1. Ta3Al2 (space group P4/mbm), (100) surface, 13.8 Å film: r²SCAN E_vac − EF 4.3 eV
2. ordered In₀.₇₅Al₀.₂₅N (space group Pmn2₁, #31), neutral point defect V_{In} (site 2 of 3), 32-atom simulation cell, with respect to the elemental phases: PBEsol formation enthalpy 6.2 eV
3. ScTiIr(001) slab (space group Pnma, #62), film thickness 7.7 Å: HSE06 (remark: doubtful: it includes the strain energy of another functional's geometry) surface energy γ 1.8 J/m²
4. Co₂CuSn₄(101̄1) slab (space group R3̄m, #166), film thickness 10.5 Å: vdW-DF-C09 density of states within about 0.2 eV of the Fermi energy 0.847 states/eV per atom